Simulation summary

Compound; Symmetry; System; Functional; Remark; Result
body-centered cubic elemental lithium; -; -; HSE06; -; "electronic density of states near the Fermi level (within about 0.2 eV) 0.394 states/eV per atom; ⟨vF⟩ 10.30 10⁵ m/s"
O; C2/m; at 1.5 GPa; r2SCAN+D3(BJ); doubtful; harmonic mean of the directional hole effective masses 1.597 mₑ